First-principles data

bare Ag(111) slab, surface Ag atom (bonded to 9 Ag, and to Mo of the adsorbate; 0.1 Å below the adsorbate-free surface's top heavy atom) beside the adsorbed product of the step MoO2Cl2 → MoO2Cl* + Cl*, coverage 0.87 per nm²
functional: PBEsol ΔSCF on r2SCAN+rVV10 geometries
remark: its lab check passed, but had no case like this; the product may have lower forms
binding energy of the Ag 3d5/2 photoemission line (zero at the Fermi level, calibrated using one measured line): 368.37 eV
ΔBE(Ag 3d5/2) vs. the substrate peak: 0.05 eV